{"formula": "ordered TiCl₁.₅IBr₀.₅", "sg": "Pm", "xc": "PBE+D3(BJ)", "DOS within ~0.4 eV of EF [states/eV per atom]": 0.500, "largest single-site spin moment (m_max) [Bohr magnetons]": 0.036, "enthalpy of mixing ΔH_mix from the Pm end members Ti₂Cl₃I₃ and Ti₂Cl₃Br₃ [meV atom⁻¹]": 3.695}
{"formula": "TiWCN", "sg": "P3m1", "xc": "HSE", "largest single-site spin moment (m_max) [Bohr magnetons]": 0.791}
{"formula": "rock-salt LuS (001) surface", "sg": "Fm3̄m", "case": "5.3 Å film", "xc": "SevenNet-l3i5 (machine-learned potential)", "surface energy σ [J m⁻²]": 0.52}
{"formula": "KNbO₃", "sg": "Pm", "case": "neutral O vacancy defect (6-fold site), 30-atom cell", "xc": "GGA-PBE", "average outward displacement of the defect's nearest neighbors [Å]": 0.516, "max. displacement of host atoms [Å]": 0.516}
{"formula": "ordered TiNiSi₀.₂₅Ge₀.₇₅", "sg": "P4̄3m", "xc": "MACE-MPA-0+D3(BJ) (machine-learned potential)", "E_f [eV atom⁻¹]": -0.68}
{"formula": "TaNbC2", "sg": "C2/m", "xc": "PET-OMat-S (machine-learned potential)", "Hill-averaged shear modulus GH [GPa]": 173.2, "Young's modulus (Voigt–Reuss–Hill average) [GPa]": 435.1, "Poisson's ratio from the Hill-averaged bulk and shear moduli": 0.256, "longitudinal sound velocity vl (polycrystalline) [km/s]": 6.960, "polycrystalline shear wave velocity [km/s]": 3.985, "θD from the mean sound velocity [K]": 586.7}
{"formula": "ordered Ta₀.₈Nb₀.₂N", "sg": "P6̄m2", "case": "substitutional Zr on the Nb site, 1 in 4", "xc": "r²SCAN", "a [Å]": 2.947, "unit-cell parameter c [Å]": 14.43, "mean dopant–neighbour distance over the 6 closest atoms [Å]": 2.279, "ΔV/V (per-atom volumes) [%]": 0.641}
{"formula": "MnCoPdNi", "sg": "Pmmm", "case": "substitutional Zn on the Ni site, 25% Zn", "xc": "r²SCAN", "DOS within ~0.4 eV of EF [states/eV per atom]": 0.530, "electron spin polarization in an energy window around EF [%]": -44.91, "total spin moment per cell [Bohr magnetons]": 26.43, "largest single-site spin moment (m_max) [Bohr magnetons]": 3.797}
{"formula": "Si₂CN₄ (100) surface", "sg": "Aea2", "case": "11.1 Å film", "xc": "PBE0@PBE", "computed minimum vertical band gap [eV]": 5.897}
{"formula": "PtPd₂NiSi₃Ge", "sg": "Pm", "xc": "GGA-PBEsol", "mean separation ⟨d⟩ between germanium and its 6 closest neighbors [Å]": 2.525, "mean separation ⟨d⟩ between silicon and its 6 closest neighbors [Å]": 2.469}
{"formula": "γ-Fe₂SiO₄", "xc": "GGA-PBE", "DOS within ~0.4 eV of EF [states/eV per atom]": 0.390, "electron spin polarization in an energy window around EF [%]": -99.87, "largest single-site spin moment (m_max) [Bohr magnetons]": 3.547, "experimental value": "Fe2SiO4 (olivine, Pnma): ordered moment 3.9 μB (for Fe, Fe II site, neutron diffraction)"}
{"formula": "cubic ZnTe (110) surface", "case": "17.5 Å film", "xc": "r²SCAN", "surface energy σ [J m⁻²]": 0.33, "experimental value": "surface energy 0.56 J/m² ((110) face, fracture energy, fracture experiments)"}
{"formula": "ThCr2Si2-type LaCo2P2", "sg": "I4/mmm", "case": "(101) surface, 3.5 Å film", "xc": "r²SCAN", "magnetic moment per atom [μ_B/atom]": 0.32}
{"formula": "BN", "case": "sheet", "xc": "SCAN", "ionization potential (IP) [eV]": 6.06}
{"formula": "ZrSiN₂F₂", "case": "(010) film, about 7 Å thick (on the ordered crystal's own axes), with Br for the outermost F", "xc": "HSE06@PBE", "ionization potential (IP) [eV]": 6.63}
{"formula": "willemite-II Si₃N₄", "case": "substitutional Ga on the Si site, 1 in 12", "xc": "SCAN", "remark": "doubtful: it includes the strain energy of another functional's geometry", "substitution energy E_sub [eV]": 3.34}
{"formula": "C54 TiSi₂ (001) surface", "case": "10.6 Å film", "xc": "GGA-PBEsol", "surface energy σ [J m⁻²]": 2.13}
{"formula": "Ga5As4Sb", "sg": "Cm", "case": "(010) surface, 4.1 Å film", "xc": "HSE06@PBE", "computed band gap [eV]": 2.03}
{"formula": "ordered WGe₀.₅Si₀.₅O₄", "sg": "Cmmm", "case": "substitutional N on the O site (next to 1 Si), 12.5% N", "xc": "GGA-PBEsol", "a [Å]": 6.398, "b-axis lattice constant [Å]": 6.551, "unit-cell parameter c [Å]": 5.675, "mean shortest interatomic distance from the doping site [Å]": 1.754, "ΔV/V (per-atom volumes) [%]": 0.396}
{"formula": "CoNi4Si10", "sg": "Immm", "case": "Zn substituting for Ni (site 2 of 2), 1 in 8", "xc": "PW91", "remark": "doubtful: it includes the strain energy of another functional's geometry", "substitution energy E_sub [eV]": 3.04}
{"formula": "MnRuP₂ (010) surface", "sg": "Pmc2₁", "case": "12.2 Å film", "xc": "GGA-PBE", "surface energy σ [J m⁻²]": 2.30}
{"formula": "MgPt₂Al", "case": "(001) film, about 10 Å thick (on the ordered crystal's own axes), with Ag for the outermost Mg", "xc": "GGA-PBEsol", "workfunction [eV]": 4.85}
{"formula": "Ni (111) surface", "sg": "Fm3̄m", "case": "8.0 Å film", "xc": "LDA", "workfunction [eV]": 5.33, "experimental value": "work function 5.3 eV ((111) face)"}
{"formula": "FeNiCu", "sg": "P3m1", "xc": "EAM (force field)", "average volume per atom [Å3/atom]": 11.5}